rVV10 run on Co2TeO3Cl2 (space group P21/m), two-dimensional (2D) nanosheet, 2 layers finished: maximum atom-resolved spin moment = 2.469 Bohr magnetons
DFT-r2SCAN run on InZnHf2, (110)-oriented film, about 8 Å thick, with Mg for the outermost In finished: density of states within about 0.2 eV of the Fermi energy = 0.856 states/eV per atom
GAM run on (11-20) ordered Cs0.8K0.2H surface (space group R-3m), 4.3 Å film (remark: doubtful: it includes the strain energy of another functional's geometry) finished: surface energy σ = 0.18 J/m²
DFT-r2SCAN run on Nb3Hf5CN7 (space group Pm), neutral C self-interstitial, 32-atom cell finished: maximum host-atom displacement Δr_max = 0.598 Å
r2SCAN0 run on TaLa2KO6 (space group C2/m) finished: calculated largest spacing between adjacent energy levels near the Fermi level = 6.351 eV, calculated E_LUMO − E_HOMO = 6.351 eV
vdW-DF-cx run on ZrTiPt2Si2 (space group P-4m2), neutral Si vacancy (site 2 of 2), 48-atom cell, from the pure elements (remark: doubtful: it includes the strain energy of another functional's geometry) finished: energy of formation = 4.14 eV
DFT-r2SCAN run on (001) WV surface (space group Imma), 13.0 Å film finished: density of states within about 0.2 eV of the Fermi energy = 0.925 states/eV per atom
DFT-r2SCAN run on Co6SiGe2 (space group P-62m) finished: lattice parameter a = 6.600 Å, lattice parameter c = 2.710 Å
DFT-r2SCAN run on AgMg2Sr, (001)-oriented film, about 13 Å thick, with Zn for the outermost Mg (remark: doubtful) finished: density of states within about 0.2 eV of the Fermi energy = 0.514 states/eV per atom
DFT-r2SCAN run on ordered In0.125Al0.875As (space group Pmm2), neutral vacant As site (site 2 of 6), 32-atom cell finished: maximum atom-resolved spin moment = 0.091 Bohr magnetons
rSCAN run on AlPt7 (space group Fm-3m), neutral vacant Pt site (next to 12 Pt), 32-atom cell, Al-rich (remark: doubtful: it includes the strain energy of another functional's geometry) finished: energy of formation = 0.75 eV
DFT-HSE06 run on ordered Mg2.5Zn0.5N2 (space group Pmmn) finished: calculated largest spacing between adjacent energy levels near the Fermi level = 2.054 eV, calculated E_LUMO − E_HOMO = 2.054 eV
DFT-PBEsol run on MgLaPd4In2 (space group R-3m), (11-20) surface, 6.8 Å film finished: surface energy σ = 1.16 J/m²
DFT-HSE06 run on Pt7MgCa2P3 (space group I-4m2), neutral vacant Pt site (site 2 of 4), 26-atom cell finished: density of states within about 0.4 eV of the Fermi energy = 0.257 states/eV per atom
DFT-PBEsol run on (010) Cd3S2Te surface (space group Fdd2), 12.8 Å film finished: surface energy σ = 0.31 J/m²
PET-OMat-S (machine-learned potential) run on PbSn3Ni8Yb4 (space group P4/mmm) finished: Debye temperature ΘD from the average sound velocity = 220.3 K